First-principles data

Calculations on Ni2In-type F$_{2}$Sr with the Bethe-Salpeter equation for an X-ray absorption spectrum (on r2SCAN's bands) (remark: at one of F's 2 sites) yield a X-ray absorption cross section at the first maximum of the fluorine K edge from the Bethe–Salpeter equation of 1.95 Mb.
Calculations on F$_{3}$NO [R3m, rhombohedral] with the Bethe-Salpeter equation for an X-ray absorption spectrum (on r2SCAN's bands) yield a X-ray absorption cross section at the first maximum of the fluorine K edge from the Bethe–Salpeter equation of 4.41 Mb.